DFT results

Formula, Space group, Case, Theory, Average DOS within approximately ±0.4 eV of the Fermi level [states/eV per atom]
TaSi4C5, P3m1, -, WC, 0.209
gamma-CuTi-type AgTi, -, "indium replacing titanium, 1 in 16", r²SCAN+D3(BJ)-ATM, 0.518